First-principles data

Within DFT (r2SCAN), Cs2AgIn3Te6 (C2/c) (temperature: 300) is found to have a lattice contribution to the c-axis thermal conductivity at 300 K from Boltzmann transport theory at the r2SCAN level of 0.19 W/(m K).
Within DFT (r2SCAN), BeGeP2 (I-42d, no. 122) (temperature: 300) is found to have a lattice contribution to the c-axis thermal conductivity at 300 K from Boltzmann transport theory at the r2SCAN level of 70.06 W/(m K).
Within DFT (r2SCAN), Be2B2O5 (Ima2, no. 46) (temperature: 300) is found to have a lattice contribution to the c-axis thermal conductivity at 300 K from Boltzmann transport theory at the r2SCAN level of 28.47 W/(m K).
Within DFT (r2SCAN), SnPbGeTe3 (Cm, no. 8) (temperature: 300) is found to have a lattice contribution to the c-axis thermal conductivity at 300 K from Boltzmann transport theory at the r2SCAN level of 0.87 W/(m K).
Within DFT (r2SCAN), LaNa6Sb3 (R-3m, no. 166) (temperature: 300) is found to have a lattice contribution to the c-axis thermal conductivity at 300 K from Boltzmann transport theory at the r2SCAN level of 0.69 W/(m K).
Within DFT (r2SCAN), TiPtO4 (Cmmm, no. 65) (temperature: 300) is found to have a lattice contribution to the c-axis thermal conductivity at 300 K from Boltzmann transport theory at the r2SCAN level of 36.88 W/(m K).
Within DFT (r2SCAN), zinc-blende CdSe (F-43m, no. 216) (temperature: 300, grain: 50) is found to have a lattice contribution to the c-axis thermal conductivity at 300 K from Boltzmann transport theory at the r2SCAN level of 8.25 W/(m K) and a proportion of κ_lat remaining with grain-boundary scattering in 50 nm grains at 300 K (r²SCAN meta-GGA) of 31 %. In the lab, CdSe (hexagonal, P63mc) shows a thermal conductivity of 6.9 W/(m K) (single crystal, along c).
Within r²SCAN+rVV10, SnBa4P4 (P-43n, no. 218) (temperature: 300) is found to have a lattice contribution to the c-axis thermal conductivity at 300 K from Boltzmann transport theory at the r2SCAN level of 1.55 W/(m K).
Li2B4O7 (I4_1cd, no. 110) (temperature: 300) was studied in DFT (r2SCAN), where its lattice contribution to the c-axis thermal conductivity at 300 K from Boltzmann transport theory at the r2SCAN level equals 2.24 W/(m K).
AlZnOsTa (F-43m, no. 216) (temperature: 300) was studied in DFT (r2SCAN), where its lattice contribution to the c-axis thermal conductivity at 300 K from Boltzmann transport theory at the r2SCAN level equals 5.67 W/(m K).
YZr2Co2NiSb3 (P3m1) (temperature: 300) was studied in DFT (r2SCAN), where its lattice contribution to the c-axis thermal conductivity at 300 K from Boltzmann transport theory at the r2SCAN level equals 10.48 W/(m K).
sillimanite (Al2SiO5) (temperature: 300) was studied in DFT (r2SCAN), where its lattice contribution to the c-axis thermal conductivity at 300 K from Boltzmann transport theory at the r2SCAN level equals 28.50 W/(m K). Measurements on it find a thermal conductivity of 9.1 W/(m K) (sillimanite, 293 K).
Within r²SCAN+rVV10, Tl3AsSe3 (P2_13, no. 198) (temperature: 300) is found to have a lattice contribution to the c-axis thermal conductivity at 300 K from Boltzmann transport theory at the r2SCAN level of 0.30 W/(m K). Experimentally, Tl3AsSe3 (hexagonal, R3m) has a thermal conductivity of 0.35 W/(m K) (single crystal, 300 K).
Within DFT (r2SCAN), RaLa2Al2O7 (I4/mmm) (temperature: 300) is found to have a lattice contribution to the c-axis thermal conductivity at 300 K from Boltzmann transport theory at the r2SCAN level of 4.32 W/(m K).
Within r²SCAN+rVV10, Au3Y3Sb4 (I-43d, no. 220) (temperature: 300) is found to have a lattice contribution to the c-axis thermal conductivity at 300 K from Boltzmann transport theory at the r2SCAN level of 1.57 W/(m K).
AlAsO4 (I4_1md, no. 109) (temperature: 300, grain: 20) was studied in DFT (r2SCAN), where its lattice contribution to the c-axis thermal conductivity at 300 K from Boltzmann transport theory at the r2SCAN level equals 31.23 W/(m K).
Within r²SCAN+rVV10, BeOsSi (I4mm, no. 107) (temperature: 300) is found to have a lattice contribution to the c-axis thermal conductivity at 300 K from Boltzmann transport theory at the r2SCAN level of 30.85 W/(m K).
MgS (P4_2/mnm, no. 136) (temperature: 300) was studied in DFT (r2SCAN), where its lattice contribution to the c-axis thermal conductivity at 300 K from Boltzmann transport theory at the r2SCAN level equals 25.97 W/(m K).
Within DFT (r2SCAN), Mg5Sn3C2N10 (R-3m, no. 166) (temperature: 300) is found to have a lattice contribution to the c-axis thermal conductivity at 300 K from Boltzmann transport theory at the r2SCAN level of 6.00 W/(m K).
ordered NaIn0.5Al0.5Sn2 (P2_1, no. 4) (temperature: 300) was studied in r²SCAN+rVV10, where its lattice contribution to the c-axis thermal conductivity at 300 K from Boltzmann transport theory at the r2SCAN level equals 1.17 W/(m K).
Within DFT (r2SCAN), CdCu2SiTeSe3 (Cm, no. 8) is found to have a lattice contribution to the c-axis thermal conductivity at 300 K from Boltzmann transport theory at the r2SCAN level of 2.96 W/(m K).
Zn3TeS2 (Cmc2_1, no. 36) (temperature: 300) was studied in r²SCAN+rVV10, where its lattice contribution to the c-axis thermal conductivity at 300 K from Boltzmann transport theory at the r2SCAN level equals 15.54 W/(m K).
Al2BeSiO6 (P-1, no. 2) (temperature: 300) was studied in DFT (r2SCAN), where its lattice contribution to the c-axis thermal conductivity at 300 K from Boltzmann transport theory at the r2SCAN level equals 32.51 W/(m K).
ordered Ge0.75Si0.25O2 (Cmmm, no. 65) (temperature: 300) was studied in DFT (r2SCAN), where its lattice contribution to the c-axis thermal conductivity at 300 K from Boltzmann transport theory at the r2SCAN level equals 47.58 W/(m K).
Within r²SCAN+rVV10, CdBe4Te5 (P-4m2) (temperature: 300) is found to have a lattice contribution to the c-axis thermal conductivity at 300 K from Boltzmann transport theory at the r2SCAN level of 4.02 W/(m K).
InSbSiO6 (P312, no. 149) (temperature: 300) was studied in DFT (r2SCAN), where its lattice contribution to the c-axis thermal conductivity at 300 K from Boltzmann transport theory at the r2SCAN level equals 15.77 W/(m K).
GaHg2Te3Br (P2_1, no. 4) (temperature: 300) was studied in r²SCAN+rVV10, where its lattice contribution to the c-axis thermal conductivity at 300 K from Boltzmann transport theory at the r2SCAN level equals 0.42 W/(m K).
Within DFT (r2SCAN), Al2BeO4 (Fd-3m, no. 227) (temperature: 300, grain: 20) is found to have a lattice contribution to the c-axis thermal conductivity at 300 K from Boltzmann transport theory at the r2SCAN level of 34.96 W/(m K). Experiment gives Al2BeO4 (alexandrite, Pnma) a thermal conductivity of 0.23 W/(cm K) (300 K).
Within DFT (r2SCAN), In2Ga4O9 (P63/mcm) (temperature: 300) is found to have a lattice contribution to the c-axis thermal conductivity at 300 K from Boltzmann transport theory at the r2SCAN level of 10.65 W/(m K).
Zn2GeP2Se (I-4m2, no. 119) (temperature: 300) was studied in DFT (r2SCAN), where its lattice contribution to the c-axis thermal conductivity at 300 K from Boltzmann transport theory at the r2SCAN level equals 14.37 W/(m K).
Within r²SCAN+rVV10, PtCs2Se16 (P-4b2, no. 117) (temperature: 300) is found to have a lattice contribution to the c-axis thermal conductivity at 300 K from Boltzmann transport theory at the r2SCAN level of 0.23 W/(m K).
SmLaO2Te (P3m1, no. 156) (temperature: 300) was studied in DFT (r2SCAN), where its lattice contribution to the c-axis thermal conductivity at 300 K from Boltzmann transport theory at the r2SCAN level equals 8.01 W/(m K) and its r2SCAN gain in phonon thermal conductivity at 300 K with all elements monoisotopic equals 2.7 %.